DFT results

formula & symmetry & case & theory & remark & polaron stabilization energy [eV] \\
\hline
chalcopyrite SnMgAs$_{2}$ & No. 122 & small hole polaron & r²SCAN+rVV10 & no self-trapped carrier was found & 0.00 \\